Within r2SCAN0, Fe2RuOsP8 (space group No. 12) (ε_[001] = +2%, uniaxial) is found to have a theoretical smallest direct gap of 2.443 eV.
CuAg3Cl4 (space group No. 121) (biaxially strained by +2.4% in the (100) plane) was studied in DD-r2SCANH, where its theoretical smallest direct gap equals 3.081 eV.
CdZn2PbSe2Te2 (space group No. 8) was studied in v2-sregTM, where its theoretical smallest direct gap equals 1.551 eV.
AuRb2Cl (space group No. 225) was studied in HSE, where its theoretical smallest direct gap equals 4.027 eV.